Crystal	Symmetry	Case	Method	Remark	Density of states within about 0.4 eV of the Fermi level [states/eV per atom]
ordered VS0.5Se1.5	Pmn21, #31	-	TASK	doubtful: the average over energy may be far from the value at the Fermi level itself, and can even change the other way	0.458
SnPbSi4CGe5	R3, #146	-	r2SCAN meta-GGA	-	0.148
W3GaC2	P63/mmc, #194	at 8 GPa	DFT (PBEsol)	-	0.585
OsBi6O12	R-3, #148	-	WC	-	0.316